First-principles data

Li2PdH6 (lithium palladium hydride) in Fm-3m
functional: HSE06
theoretical smallest direct gap: 4.82 eV

Si3H4 in P3
functional: HSE06
theoretical smallest direct gap: 2.87 eV

Ca2AlNbO6 (calcium aluminum niobium oxide) in P21/c
functional: HSE06
theoretical smallest direct gap: 5.25 eV
volumetric mass density: 4.46 g cm⁻³
formation energy ΔE_cp relative to the most competing phases: -12 meV/atom

Sr2LaAlGe2O9 in C2/c
functional: HSE06
theoretical smallest direct gap: 5.22 eV